When Mo(CO)6 adsorbed on a full inhibitor layer of acetylacetone (enol) (bound by Hacac + OH* → C5H7O2* + H2O; 3.6 per nm²), less one molecule per cell, on amorphous Al₂O₃ surface with an OH density of 7.2 nm⁻² (1.11 nm² surface unit cell, gas-phase pressure of 10 Pa) is calculated with transition-state theory on HSE06-D3(BJ)//r2SCAN+rVV10 (remark: not checked against measurements; one patch of a glass that a learned potential made; the slab has a lower form; with estimated vibrations), the log10 of the fractional coverage of physisorbed or chemisorbed intact molecules in equilibrium with the gas at 250 °C, not counting reactions is -8.2.

We ran transition-state theory on r2SCAN+rVV10 on HfCl4 adsorbed on a full inhibitor layer of aniline (bound by aniline → C6H6N* + ½ H2; 1.9 per nm²), less one molecule per cell, on Ru (0001), bare (1.57 nm² surface unit cell, gas-phase pressure of 10 Pa) (remark: not checked against measurements; with estimated vibrations) and found that its log10 of the fractional coverage of physisorbed or chemisorbed intact molecules in equilibrium with the gas at 250 °C, not counting reactions is 0.0.

We ran transition-state theory on optB88-vdW//r2SCAN+rVV10 on bis(ethylcyclopentadienyl)ruthenium adsorbed on β-Si₃N₄(0001) surface terminated with 6.0 OH nm⁻² and 6.0 NH nm⁻² (1.50 nm² surface unit cell, gas-phase pressure of 10 Pa) (remark: not checked against measurements; the slab has a lower form) and found that its log10 of the fractional coverage of physisorbed or chemisorbed intact molecules in equilibrium with the gas at 250 °C, not counting reactions is -4.7.

When methoxo(methyl)bis(methylcyclopentadienyl)hafnium adsorbed on methylated amorphous SiO₂ with 2.8 × 10¹⁴ Si-CH₃/cm² and 1.4 × 10¹⁴ OH/cm² (SiOCH model) (1.45 nm² surface unit cell, gas-phase pressure of 10 Pa) is calculated with transition-state theory on HSE06-D3(BJ)//r2SCAN+rVV10 (remark: not checked against measurements; one patch of a glass that a learned potential made; the slab may have a lower form), the log10 of the fractional coverage of physisorbed or chemisorbed intact molecules in equilibrium with the gas at 250 °C, not counting reactions is -5.7.

We ran transition-state theory on HSE06-D3(BJ)//r2SCAN+rVV10 on dichlorobis(cyclopentadienyl)hafnium adsorbed on a full inhibitor layer of bis(dimethylamino)dimethylsilane (bound by SiMe2(NMe2)2 + H* → SiC4H12N* + C2H7N; 1.7 per nm²) on amorphous HfO₂ surface with an OH density of 6.7 nm⁻² (1.19 nm² surface unit cell, gas-phase pressure of 10 Pa) (remark: not checked against measurements; one patch of a glass that a learned potential made; with estimated vibrations) and found that its log10 of the fractional coverage of physisorbed or chemisorbed intact molecules in equilibrium with the gas at 250 °C, not counting reactions is -6.5.

When Mo(CO)6 adsorbed on a full inhibitor layer of aniline (bound by aniline → C6H6N* + ½ H2; 2.0 per nm²), less one molecule per cell, on W (110), bare (1.48 nm² surface unit cell, gas-phase pressure of 10 Pa) is calculated with transition-state theory on r2SCAN+rVV10 (remark: not checked against measurements; the adsorbed molecule has taken so much charge that it has all but reacted; with estimated vibrations), the log10 of the fractional coverage of physisorbed or chemisorbed intact molecules in equilibrium with the gas at 250 °C, not counting reactions is 0.0.

We ran transition-state theory on r2SCAN+rVV10 on hexanethiol adsorbed on pristine (100) surface of TiN (1.16 nm² surface unit cell, gas-phase pressure of 10 Pa) (remark: not checked against measurements; crowded by its periodic images) and found that its log10 of the fractional coverage of physisorbed or chemisorbed intact molecules in equilibrium with the gas at 250 °C, not counting reactions is -2.4.

We ran transition-state theory on rev-vdW-DF2//r2SCAN+rVV10 on tetrakis(dimethylamido)hafnium adsorbed on a full inhibitor layer of trimethoxy(propyl)silane (bound by Si(nPr)(OMe)3 + H* → SiC5H13O2* + CH4O; 2.3 per nm²), less one molecule per cell, on hydroxylated m-ZrO₂(1̄11) with 4.5 × 10¹⁴ bridging OH/cm² (1.33 nm² surface unit cell, gas-phase pressure of 10 Pa) (remark: not checked against measurements; with estimated vibrations) and found that its log10 of the fractional coverage of physisorbed or chemisorbed intact molecules in equilibrium with the gas at 250 °C, not counting reactions is -6.2.

When MoOCl4 adsorbed on a full inhibitor layer of 3-hexyne (bound by hexyne → C6H9* + ½ H2; 3.3 per nm²) on Mo (110), bare (1.54 nm² surface unit cell, gas-phase pressure of 10 Pa) is calculated with transition-state theory on optB88-vdW//r2SCAN+rVV10 (remark: not checked against measurements; the adsorbed precursor is ionized, so this holds only at about one per cell; with estimated vibrations), the log10 of the fractional coverage of physisorbed or chemisorbed intact molecules in equilibrium with the gas at 400 °C, not counting reactions is -0.3.

We ran transition-state theory on HSE06-D3(BJ)//r2SCAN+rVV10 on tetrakis(dimethylamido)hafnium adsorbed on a full inhibitor layer of (dimethylamino)trimethylsilane (bound by SiMe3(NMe2) + H* → SiC3H9* + C2H7N; 2.7 per nm²) on native oxide of molybdenum, modeled as amorphous MoO₃ with 4.1 OH per nm² (1.46 nm² surface unit cell, gas-phase pressure of 10 Pa) (remark: not checked against measurements; one patch of a glass that a learned potential made; with estimated vibrations) and found that its log10 of the fractional coverage of physisorbed or chemisorbed intact molecules in equilibrium with the gas at 250 °C, not counting reactions is -7.7.

When bis(ethylcyclopentadienyl)ruthenium adsorbed on amorphous Ta₂O₅ surface with an OH density of 4.7 nm⁻² (1.27 nm² surface unit cell, gas-phase pressure of 10 Pa) is calculated with transition-state theory on ωB97M-V//r2SCAN+rVV10 (remark: not checked against measurements; one patch of a glass that a learned potential made; the slab has a lower form), the log10 of the fractional coverage of physisorbed or chemisorbed intact molecules in equilibrium with the gas at 250 °C, not counting reactions is -0.6.

We ran transition-state theory on optB88-vdW//r2SCAN+rVV10 on RuO4 adsorbed on a full inhibitor layer of HCOOH (bound by HCOOH → CHO2* + ½ H2; 6.7 per nm²) on bare Cu(111) (1.48 nm² cell, gas at 10 Pa) (remark: not checked against measurements; the inhibitors move aside, over an unknown barrier; with estimated vibrations) and found that its log10 of the fractional coverage of physisorbed or chemisorbed intact molecules in equilibrium with the gas at 250 °C, not counting reactions is -2.3.

When HfCl4 adsorbed on clean NiSi(010) (Pnma setting, b the shortest axis) (1.13 nm² surface unit cell, gas-phase pressure of 10 Pa) is calculated with transition-state theory on optB88-vdW//r2SCAN+rVV10 (remark: not checked against measurements; includes a rearrangement of the surface; the slab has a lower form), the log10 of the fractional coverage of physisorbed or chemisorbed intact molecules in equilibrium with the gas at 250 °C, not counting reactions is -0.1.